[optB88-vdW//rev-vdW-DF2] CH adsorbed on Ir(111) with an O precoverage of 7.8 nm⁻², supercell area of 1.03 nm² (remark: the same calculation in rev-vdW-DF2 missed its lab check on clean surfaces): formation energy (against CH4(g) and H2(g)) = 1.51 eV, change in adsorption energy from the clean surface (positive if weaker) = 1.03 eV
[HSE] Cl_O defect in melt-quenched amorphous InGaZnO4 (quench rate: 3 K/ps), mean over sites, E_F = E_c, versus ½Cl2 and ½O2 (remark: a learned potential made the glass; not checked against measurements): formation energy (charge +1) = 1.85 eV
[RPBE//rev-vdW-DF2] cyclo-C(CHCH3)CHCHCHCHCH_ads at the Ru(10-11) surface (remark: the same calculation in rev-vdW-DF2 missed its lab check): formation energy (against CH4(g) and H2(g)) = 7.90 eV
[r²SCAN+rVV10//rev-vdW-DF2] CHC adsorbed on Mo(110) with an O precoverage of 6.2 nm⁻², supercell area of 1.12 nm² (remark: the same calculation in rev-vdW-DF2 missed its lab check on clean surfaces): formation energy (against CH4(g) and H2(g)) = 1.89 eV, change in adsorption energy from the clean surface (positive if weaker) = 0.71 eV
[rev-vdW-DF2] OH adsorbed on Rh(111) precovered with 6.0 O per nm², 1.01 nm² cell (remark: this method missed its lab check on clean surfaces): formation energy (against H2O(g) and H2(g)) = 0.36 eV, change in adsorption energy from the clean surface (positive if weaker) = 0.38 eV
[HISS] incorporated water (one molecule, as H2O or two hydroxyls) in amorphous In-Ga-Zn-O with [In]:[Ga]:[Zn] = 2:3:1, at a site beside a void where it rests at charge 0 as two hydroxyls, with O bonded to Ga at 2.08 Å, In at 2.20 Å, In at 2.36 Å, and O bonded to In at 2.11 Å, In at 2.22 Å, Fermi level at the conduction band minimum, against water vapour (remark: a learned potential made the glass; not checked against measurements, and a related check on crystals missed; without dispersion; one site in one model): formation energy (charge 0) = -0.77 eV
[rev-vdW-DF2] SiF2N(CH3)2 adsorbate on Ni-terminated δ-Ni2Si(100) (lattice axes b < a < c) (remark: this method missed its lab check): formation energy (against CH4(g), NH3(g), SiH4(g), HF(g) and H2(g)) = -2.98 eV
[r²SCAN+rVV10//rev-vdW-DF2] Mo(HN(CH3)2)(N(CH3)2)(NH2) adsorbed on Mo/N-terminated β-Mo2N(001) (remark: the same calculation in rev-vdW-DF2 missed its lab check): formation energy (against Mo(s), CH4(g), NH3(g) and H2(g)) = 1.13 eV
[r²SCAN+rVV10//rev-vdW-DF2] AlH* on Co(0001) (remark: the same calculation in rev-vdW-DF2 missed its lab check): formation energy (against Al(s) and H2(g)) = -0.69 eV
[r²SCAN+rVV10//rev-vdW-DF2] CH3CHC adsorbed on Al-terminated γ-TiAl(110) (remark: the same calculation in rev-vdW-DF2 missed its lab check; the slab's lower magnetic state isn't used): formation energy (against CH4(g) and H2(g)) = 2.89 eV
[r²SCAN] near-interface O vacancy in SiO2/Si(111), 5.1 Å inside amorphous SiO2 from interface 2, site with 2 bonds to Si, E_F set at E_V of Si, exchange with O2 molecules (remark: one site in one model; not checked against measurements): formation energy (charge 0) = 5.46 eV
[HISS] single Cl-for-O substitution in an amorphous oxide with cation composition In:Ga:Zn = 1:3:6, O site with Ga, Zn and In neighbors at 1.83, 2.04 and 2.13 Å in the pristine host, Fermi level at the CBM, relative to ½Cl2 and ½O2 (remark: a learned potential made the glass; not checked against measurements; one site in one model): formation energy (charge +1) = 1.64 eV, formation energy (charge -1) = 2.39 eV